Simulation summary

When Re substituting for W (site 1 of 3) in W3Rh5 [Amm2] (1 in 12) is calculated with r2SCAN+SOC, the density of states N(E) averaged over approximately E_F ± 0.4 eV is 0.726 states/eV per atom. When Ni substituting for Pt in Ra2ScPtO6 [Fm-3m] (1 in 4) is calculated with PBEsol (remark: doubtful: the cells may be in different spin or electronic states, so their differences needn't come from the stated change), the substitution energy E_sub is 1.1 eV. When Eu2CN2Cl2 [C2/m] is calculated with TASK, the largest local magnetic moment (spin contribution) is 6.626 μ_B. When Ti3VRu2Si4 [Amm2] is calculated with PET-OMat-S (machine-learned potential), the Debye temperature from elastic wave velocities is 564.3 K. We ran rev-vdW-DF2 on the Rh_Ti defect in B2 TiRu [Pm-3m] (on 1 of 16 sublattice sites) (remark: doubtful: it includes the strain energy of another functional's geometry) and found that its substitution energy E_sub is 2.4 eV. We ran r2SCAN on the Bi_Cd defect in wurtz-stannite Ag2CdGeS4 (on 1 of 4 sublattice sites) and found that its substitution energy E_sub is 2.0 eV. We ran PBEsol on a neutral O vacancy (site 2 of 2) in ZnC4H4O4 [C2] (52-atom cell, from the pure elements) (remark: doubtful: the cell isn't fully relaxed) and found that its E_f is 4.3 eV. When CrNiMo2B2 [Pnc2] is calculated with HSE06, the density of states N(E) averaged over approximately E_F ± 0.4 eV is 0.422 states/eV per atom. We ran r2SCAN on the V_Cu (q = 0) defect in FePtCu [Imm2] (27-atom simulation cell) and found that its average outward displacement of the defect's nearest neighbors is -0.025 Å and its largest displacement magnitude among host-lattice atoms is 0.062 Å. When LaCu2Sb2S2O4 [Fmmm] is calculated with rVV10, the density of states N(E) averaged over approximately E_F ± 0.4 eV is 0.409 states/eV per atom. When the (10-10) face of C14 ZrV2 (4.5 Å thick film) is calculated with SevenNet-l3i5 (machine-learned potential), the E_surf is 1.8 J/m2. When Mg2NiSi [P6_3/mmc] is calculated with PBEsol, the density of states N(E) averaged over approximately E_F ± 0.4 eV is 0.299 states/eV per atom, the G_Hill is 59.62 GPa, the Hill Young's modulus E_H is 145.1 GPa, the C11 is 208.2 GPa, the C12 is 76.25 GPa and the C13 is 37.57 GPa. When Nb4MoSi3 [C2/c] is calculated with r2SCAN+SOC, the density of states N(E) averaged over approximately E_F ± 0.4 eV is 0.553 states/eV per atom. When the (10-10) surface of AgCuNiSn [R-3m] (6.3 Å film) is calculated with HSE06 (remark: doubtful: it includes the strain energy of another functional's geometry), the E_surf is 1.2 J/m2. We ran r2SCAN on the (1 0 0) face of RbSr2BiO5 [Immm] (8.5 Å thick film) and found that its ionization potential is 4.3 eV. When CsPS3 [Immm] is calculated with DSH, the theoretical bandgap energy is 4.4 eV. We ran PET-OMat-S (machine-learned potential) on a neutral Al vacancy in ZrRuAl [P31m] (27-atom cell, from the pure elements) and found that its E_f is 2.5 eV. We ran PBEsol on Hg2Zn3Se3Te2 [R3m] and found that its C44 is 17.23 GPa, its VRH Poisson's ratio is 0.337, its polycrystalline longitudinal sound velocity is 3.393 km/s, its polycrystalline transverse sound velocity is 1.683 km/s and its Debye temperature from elastic wave velocities is 187.3 K. We ran HSE06 on BaAgCuSe2 [Cmme] and found that its average volume per atom is 25 Å^3/atom. When the Ag_In defect (8-fold site) in La3YIn4 [P4/mmm] (on 1 of 16 sublattice sites) is calculated with r2SCAN+SOC (remark: doubtful: it includes the strain energy of another functional's geometry), the substitution energy E_sub is 0.8 eV. When Fe substituting for Ni in NiIn2Te4 [I-4] (1 in 5) is calculated with r2SCAN+rVV10 (remark: doubtful: it includes the strain energy of another functional's geometry), the substitution energy E_sub is -1.2 eV. We ran PBEsol on the (1 1 0) face of cubic Mn2FeGa (4.0 Å thick film) and found that its E_surf is 2.6 J/m2. When the (1 0 0) face of Pd4Au3Sn [I4/mmm] (6.3 Å thick film) is calculated with r2SCAN+D3(BJ), the work function Φ is 4.9 eV. We ran PET-OMAD-S (machine-learned potential) on a neutral Cu vacancy (10-fold site) in SrCu12 [C2/m] (26-atom cell, Cu-rich) and found that its E_f is 1.2 eV.